First-principles data

According to r2SCAN+U, at 300 K with vibrations, AlCoSm2O6 (space group #148) has a finite-temperature volume V at 300 K (r²SCAN+U, vibrations included) of 10.54 Å³/atom.